## Ir₈Pd (space group I4/mmm), (110) slab, 11.5 Å thick
DFT (r2SCAN) results
mean distance to the nearest neighbour: 2.662 Å
distance between the film's outermost nuclei: 9.494 Å
shortest distance between two atoms: 2.637 Å

## bismuth oxytelluride (Bi₂O₂Te) (space group I4/mmm), Sb_{Te}, 1 in every 5 substituted
MACE-MPA-0 (machine-learned potential) results
substitution energy: 1.40 eV

## ordered Cd₀.₂Zn₀.₈Se₀.₆Te₀.₄ (space group Imm2), (010) slab, 8.4 Å thick
N12-SX results
electron affinity: 3.23 eV

## WRh₂ (space group P2₁/m)
DFT (r2SCAN) results
density of states within about 0.4 eV of the Fermi level: 0.679 states/eV per atom

## Hf2Zr4Pt3AuNi2Al6 (space group Cm)
DFT (r2SCAN) results
density of states within about 0.4 eV of the Fermi level: 0.409 states/eV per atom

## MgHf₂C (space group R3̄m)
SevenNet-0 (machine-learned potential) results
remark: without LO-TO splitting
highest zone-center phonon: 509 cm⁻¹

## Rh₂CoAl₄ (space group P4/mmm), neutral Rh_{Co}, supercell size: 28 atoms, reference: pure elements
DFT-PBEsol results
formation energy: -0.97 eV

## delafossite silver aluminate (space group R3̄m), Se_{O}, 1 in every 26 substituted
r²SCAN+D4 results
substitution energy: 5.43 eV

## Ti₄C₂PSe (space group P6̄m2)
DFT (r2SCAN) results
calculated band gap: 0.00 eV

## Ga₅AlN₅P (space group Cm)
MACE-MPA-0 (machine-learned potential) results
shear modulus (Hill average): 71.29 GPa
Young's modulus (Hill average): 177.9 GPa
Poisson's ratio (Hill average): 0.248
Vickers hardness (empirical estimate): 10.76 GPa

## BaCaCuO3 (space group C2/m), (100) surface, 12.4 Å film
r²SCAN+D3(BJ)-ATM results
density of states within about 0.2 eV of the Fermi level: 0.112 states/eV per atom

## AlN, substitutional Bi on the Al site, 1 in every 36 substituted
r²SCAN+rVV10 results
substitution energy: 7.63 eV

## ordered Ga₀.₅Al₀.₅Se, isolated sheet
vdW-DF2 results
remark: doubtful
ionization energy: 5.50 eV

## LuCo₃B₂ (space group P6/mmm), neutral Hᵢ, supercell size: 36 atoms, reference: pure elements
hybrid DFT (HSE06) results
remark: doubtful: it includes the strain energy of another functional's geometry
formation energy: -0.09 eV

## Au₂Ag₃ (space group C2/m), (001) slab, 9.1 Å thick
DFT (r2SCAN) results
surface energy: 1.12 J/m²

## Ag₄Zn₃ (space group I4/mmm)
DFT-PBEsol results
density of states within about 0.2 eV of the Fermi level: 0.259 states/eV per atom